DFT results

According to r2SCAN+rVV10 with HSE06 band edges, the cubic NaCl (110)/fluorite ThO₂ (110) heterointerface has a VBO (NaCl − ThO₂) of 0.0586 eV and a CBO (NaCl − ThO₂) of 0.713 eV.

At the r2SCAN+rVV10 level, a Ru (0001)/MoN-terminated MoN (112̄0) (δ-MoN type) stack shows an ideal work of separation of 4.41 J/m², an adhesion work (no more than twice the surface energy of the metal) of 4.41 J/m², a Young contact angle θ_Y of 68.9 deg and an interfacial separation of 1.89 Å.

According to r2SCAN+rVV10, cubic Ge (111) with a fluorite CaF₂ (111) overlayer has an ideal work of separation of 0.366 J/m², a minimum distance across the interface d_min of 3.33 Å and an interfacial dipole shift of -0.217 eV.

According to r2SCAN+rVV10, hexagonal perovskite Ba₅Nb₄O₁₅ (0001) with a trigonal MgBr₂ (0001) overlayer has an ideal work of separation of 0.251 J/m², a minimum distance across the interface d_min of 3.45 Å and an interfacial dipole shift of 0.0994 eV.